compound & system & theory & remark & d$_{avg}$ of the bonds involved in the stretching mode [Å] \\
\hline
α-cristobalite SiO$_2$(101) with a single-silanol density of 4.9 nm⁻² & band of the symmetric C-H stretch of CH2 bonded to C and Mo (one mode per cell) at the reacting site after the step O-MoCl4* + AlEt3 → O-MoEtCl3* + AlEt2Cl (earlier: MoCl5 binds at O-H and loses Cl as HCl), slab model with a cell area of 1.6 nm² & rev-vdW-DF2 & the product may have lower forms & 1.100 \\